Computed values

- gallium aluminum antimonide GaAlSb2 in P-4m2, no. 115, temperature: 300, mass of: Ga, mass: 27.0: Boltzmann equation in r²SCAN, with Ga's mass set to 27 wave-like tunneling fraction of the lattice thermal conductivity at 300 K from the Boltzmann transport equation in r2SCAN with the mass of one element altered 0.08 %, 4-phonon to total scattering rate ratio τ_4ph⁻¹/τ_tot⁻¹ for heat-carrying modes with one element's mass rescaled (phonon BTE, r2SCAN, 300 K) 22.8 %, Λ_50 at 300 K (phonon BTE, r2SCAN, mass of one element changed) 252.9 nm, κ_L along a at 300 K (BTE, r2SCAN, one element's mass modified) 49.71 W/(m K), b-axis lattice thermal conductivity at 300 K (BTE, r2SCAN) with the atomic mass of one element changed 49.71 W/(m K), κ_L along c at 300 K (r2SCAN BTE, mass of one atomic species changed) 46.95 W/(m K)
- Zn2GeSiP4 in I-4, no. 82, temperature: 300, grain: 20, mass of: Si, mass: 70.0: Boltzmann equation in r²SCAN, with Si's mass set to 70 wave-like tunneling fraction of the lattice thermal conductivity at 300 K from the Boltzmann transport equation in r2SCAN with the mass of one element altered 0.35 %, 4-phonon to total scattering rate ratio τ_4ph⁻¹/τ_tot⁻¹ for heat-carrying modes with one element's mass rescaled (phonon BTE, r2SCAN, 300 K) 7.8 %, Λ_50 at 300 K (phonon BTE, r2SCAN, mass of one element changed) 526.8 nm, κ_L along a at 300 K (BTE, r2SCAN, one element's mass modified) 40.43 W/(m K), b-axis lattice thermal conductivity at 300 K (BTE, r2SCAN) with the atomic mass of one element changed 40.43 W/(m K), κ_L along c at 300 K (r2SCAN BTE, mass of one atomic species changed) 39.84 W/(m K)
- CuGaSnS4 in I-4, temperature: 300, mass of: Cu, mass: 107.9: Boltzmann equation in r²SCAN+rVV10, with Cu's mass set to 107.9 wave-like tunneling fraction of the lattice thermal conductivity at 300 K from the Boltzmann transport equation in r2SCAN with the mass of one element altered 0.84 %, 4-phonon to total scattering rate ratio τ_4ph⁻¹/τ_tot⁻¹ for heat-carrying modes with one element's mass rescaled (phonon BTE, r2SCAN, 300 K) 17.7 %, Λ_50 at 300 K (phonon BTE, r2SCAN, mass of one element changed) 122.4 nm, κ_L along a at 300 K (BTE, r2SCAN, one element's mass modified) 6.86 W/(m K), b-axis lattice thermal conductivity at 300 K (BTE, r2SCAN) with the atomic mass of one element changed 6.86 W/(m K), κ_L along c at 300 K (r2SCAN BTE, mass of one atomic species changed) 8.01 W/(m K)
- ZnAl2Se2S2 in C2, no. 5, temperature: 300, mass of: S, mass: 79.0: Boltzmann equation in r²SCAN+rVV10, with S's mass set to 79 wave-like tunneling fraction of the lattice thermal conductivity at 300 K from the Boltzmann transport equation in r2SCAN with the mass of one element altered 1.00 %, 4-phonon to total scattering rate ratio τ_4ph⁻¹/τ_tot⁻¹ for heat-carrying modes with one element's mass rescaled (phonon BTE, r2SCAN, 300 K) 7.0 %, Λ_50 at 300 K (phonon BTE, r2SCAN, mass of one element changed) 113.5 nm, κ_L along a at 300 K (BTE, r2SCAN, one element's mass modified) 10.04 W/(m K), b-axis lattice thermal conductivity at 300 K (BTE, r2SCAN) with the atomic mass of one element changed 11.73 W/(m K), κ_L along c at 300 K (r2SCAN BTE, mass of one atomic species changed) 9.65 W/(m K)